DFT results

hexagonal Ga1 O3 Sc1 (P63cm, hexagonal) was studied in DFT-PBEsol, where its calculated band gap equals 3.28 eV.

tetragonal ordered RbCl0.5Br0.5 (P4/mmm, tetragonal) (constrained to the Cs2ClBr lattice) was studied in HSE06+D3(BJ), where its calculated band gap equals 4.84 eV.